Simulation summary

Task: estimate the evGW@r2SCAN result for SrZrGeO5 (C2/c).
Answer: theoretical widest gap in the density of states around EF 6.507 eV and theoretical HOMO-LUMO gap 6.507 eV

Q: What does SevenNet-l3i5 (machine-learned potential) give for SnPb2Ge2Si (#8) (remark: doubtful: it relaxed to a cell whose proportions differ from the given one's by over 8%)?
A: The E_f is 0.18 eV per atom.